DFT results

1. monoclinic Sr2Ni2As2N (C2/m, No. 12), +1% uniaxial strain along [001]: SevenNet-l3i5 (machine-learned potential) strain energy 0.324 meV/atom, stress along the uniaxial loading direction (positive for tension) 0.523 GPa
2. rhombohedral Cd4Mg3S2Se5 (R3m, No. 160), +2.4% biaxial strain in the (11-20) plane, other dimensions held: DFT (r2SCAN) strain energy 11.36 meV/atom, ⟨σ_∥⟩ (tension positive) 3.634 GPa
3. hexagonal Ga4SiC4 (P63mc, No. 186), -0.75% biaxial strain in the (0001) plane: DFT (PBEsol) (remark: doubtful: two programs disagree under PBEsol) strain energy 1.941 meV/atom
4. monoclinic ZrSe3 (P21/m, No. 11), +0.75% shear strain between [010] and [100]: rev-vdW-DF2 strain energy 0.099 meV/atom, tangential stress 0.176 GPa
5. monoclinic C4H9NO4Se (Pc, No. 7), -0.8% biaxial strain in the (001) plane: PET-OMat-S+D3(BJ) (machine-learned potential) strain energy 0.142 meV/atom, ⟨σ_∥⟩ (tension positive) -0.298 GPa
6. In4Ga3AlAs8 (P-4m2), +3% uniaxial strain along [110], other dimensions held: DFT (r2SCAN) strain energy 6.738 meV/atom, stress along the uniaxial loading direction (positive for tension) 2.825 GPa
7. tetragonal CsRbNbCl4Br2 (I-4m2, No. 119), +3% uniaxial strain along [001]: SevenNet-l3i5 (machine-learned potential) strain energy 0.664 meV/atom, stress along the uniaxial loading direction (positive for tension) 0.212 GPa
8. monoclinic Mo2ReS4Se2 (Cm, No. 8), -0.75% biaxial strain in the (001) plane: rev-vdW-DF2 strain energy 0.834 meV/atom, ⟨σ_∥⟩ (tension positive) -0.866 GPa
9. tetragonal Sb2InSn (P4/mmm, No. 123), -2% biaxial strain in the (001) plane: r2SCAN+D3(BJ) (remark: doubtful) strain energy 11.64 meV/atom
10. Tl2Cu2ZrSe4 (C2/m), +1% biaxial strain in the (001) plane: DFT (PBEsol) strain energy 1.008 meV/atom, ⟨σ_∥⟩ (tension positive) 0.792 GPa
11. Ga5Al3Se5S3 (P3m1), +0.75% uniaxial strain along [1-100]: rev-vdW-DF2 strain energy 0.332 meV/atom, stress along the uniaxial loading direction (positive for tension) 0.661 GPa
12. ilmenite-type ZnGeO3 (R-3, No. 148), +2.25% shear strain between [0001] and [1-100]: DFT (PBEsol) strain energy 0.468 meV/atom, tangential stress 0.676 GPa